Calculated properties

binary-encounter-Bethe (BEB) theory on G0W0 levels//ωB97X-D3(BJ) gives gaseous Si(nPr)(OMe)3 (name: trimethoxy(propyl)silane) (remark: not checked against measurements) an electron collisional ionisation rate coefficient in a Maxwellian plasma with kT_e = 2 eV of 3.9e-16 m³/s, an electron collisional ionisation rate coefficient in a Maxwellian plasma with kT_e = 3 eV of 3.8e-15 m³/s, an electron collisional ionisation rate coefficient in a Maxwellian plasma with kT_e = 5 eV of 2.8e-14 m³/s and an electron collisional ionisation rate coefficient in a Maxwellian plasma with kT_e = 10 eV of 1.6e-13 m³/s. binary-encounter-Bethe (BEB) theory on G0W0 levels//ωB97X-D3(BJ) predicts that gaseous AcOtBu (name: tert-butyl acetate) (remark: not checked against measurements) has an electron collisional ionisation rate coefficient in a Maxwellian plasma with kT_e = 2 eV of 2.3e-16 m³/s, an electron collisional ionisation rate coefficient in a Maxwellian plasma with kT_e = 3 eV of 2.4e-15 m³/s, an electron collisional ionisation rate coefficient in a Maxwellian plasma with kT_e = 5 eV of 1.9e-14 m³/s and an electron collisional ionisation rate coefficient in a Maxwellian plasma with kT_e = 10 eV of 1.2e-13 m³/s. binary-encounter-Bethe (BEB) theory on G0W0 levels//ωB97X-D3(BJ) gives gaseous NF2Br (name: bromodifluoroamine) (remark: not checked against measurements) an electron collisional ionisation rate coefficient in a Maxwellian plasma with kT_e = 2 eV of 9.3e-17 m³/s, an electron collisional ionisation rate coefficient in a Maxwellian plasma with kT_e = 3 eV of 9.5e-16 m³/s, an electron collisional ionisation rate coefficient in a Maxwellian plasma with kT_e = 5 eV of 7.4e-15 m³/s and an electron collisional ionisation rate coefficient in a Maxwellian plasma with kT_e = 10 eV of 4.4e-14 m³/s. binary-encounter-Bethe (BEB) theory on G0W0 levels//ωB97X-D3(BJ) gives gaseous PCl2(OEt) (name: dichloro(ethoxy)phosphine) (remark: not checked against measurements) an electron collisional ionisation rate coefficient in a Maxwellian plasma with kT_e = 2 eV of 3.1e-16 m³/s, an electron collisional ionisation rate coefficient in a Maxwellian plasma with kT_e = 3 eV of 2.9e-15 m³/s, an electron collisional ionisation rate coefficient in a Maxwellian plasma with kT_e = 5 eV of 2.1e-14 m³/s and an electron collisional ionisation rate coefficient in a Maxwellian plasma with kT_e = 10 eV of 1.2e-13 m³/s.